DFT results

With r²SCAN with HSE06 band edges, we obtain for Er3Si5 on InGaAs2(001) (remark: this method failed a lab check: a barrier's change between two contacts on one III–V crystal; this method failed a lab check: a barrier's change between two nitrides or other such compounds on Si or Ge; 4f levels left out) an electron barrier of -0.36 eV and a hole barrier of 0.87 eV.
Calculations on Pd<sub>5</sub>Cu<sub>4</sub>Au (P4/mmm) with DFT (r2SCAN) yield a field gradient Vzz (Au) of 0.32 ×10²¹ V/m², a field gradient's asymmetry (Au) of 0.00, a quadrupole coupling size (Au) of 4.30 MHz and a highest NQR line (Au) of 2.15 MHz.